First-principles data

[r2SCAN] La4PdGe3 (lanthanum palladium germanide) (Pmm2): ρ_calc = 6.76 g/cc
[r2SCAN] SrRuO3 (strontium ruthenium oxide) (C2/c) (remark: elastically unstable): ρ_calc = 5.64 g/cc [measured: SrRuO3 (orthorhombic, Pnma): density 6.484 g/cm³]
[r2SCAN] Y-Co-Zn compound Y3Co7Zn2 (R-3m): ρ_calc = 7.39 g/cc
[r2SCAN] Zn-Ga compound ZnGa4 (Fmmm): ρ_calc = 6.52 g/cc
[r2SCAN] Sr-Ir-Ag-Sn compound Sr2Ir3AgSn4 (P-4m2): ρ_calc = 9.64 g/cc
[r2SCAN] La-Zr-Sn compound LaZrSn (P4/nmm): ρ_calc = 6.57 g/cc
[r2SCAN] Ba2GaGe3 (barium gallium germanide) (Fmmm): ρ_calc = 5.58 g/cc
[r2SCAN+rVV10] BaLaInSe4 (barium lanthanum indium selenide) (P2_1/m): ρ_calc = 5.50 g/cc
[r2SCAN] Ni-Ru-Pd-Al compound Ni2RuPdAl4 (R-3m): ρ_calc = 7.01 g/cc
[r2SCAN] K7SrGd2B15O30 (R32): ρ_calc = 2.82 g/cc
[r2SCAN] Ca2AgZn6 (Fm-3m) (remark: elastically unstable): ρ_calc = 5.47 g/cc
[r2SCAN] Bi2PtO4 (bismuth platinum oxide) (P4/ncc): ρ_calc = 9.95 g/cc
[r2SCAN] Nb-Ni-Rh compound Nb4NiRh4 (I4/mmm) (remark: elastically unstable): ρ_calc = 10.2 g/cc
[r2SCAN] Ca2MnPt4Ge3 (calcium manganese platinum germanide) (P-4m2) (remark: elastically unstable): ρ_calc = 10.1 g/cc
[r2SCAN] Bi2ZrO5 (bismuth zirconium oxide) (Pnma): ρ_calc = 9.16 g/cc
[r2SCAN] Rb2Ca2(SO4)3 langbeinite: ρ_calc = 3.00 g/cc